Cd<sub>4</sub>Mg<sub>2</sub>Te<sub>3</sub>Se<sub>3</sub> [P1] / r2SCAN+rVV10 (remark: doubtful: it includes the strain energy of another functional's geometry) / MgCd<sub>2</sub>Te<sub>3</sub>–MgCd<sub>2</sub>Se<sub>3</sub> mixing energy (Cc endmembers as reference): 9.789 meV/atom